Simulation summary

F6 Pb1 Rb1 Rh1 (Imma) by r²SCAN => electron mass (along a) 0.80 m_e